crystal; system; theory; vibrational frequency of F in the fixed host (lowest of three modes) [cm⁻¹]; vibrational frequency of F in the fixed host (middle of three modes) [cm⁻¹]; vibrational frequency of F in the fixed host (highest of three modes) [cm⁻¹]
interstitial F in the subsurface of Si-terminated Mo3Si(110); most favorable subsurface site in the top 2.15 Å for the most weakly adsorbed atom at a coverage of 10.3 F atoms per nm² (7 per supercell), the rest left on the surface; rev-vdW-DF2; 368; 415; 467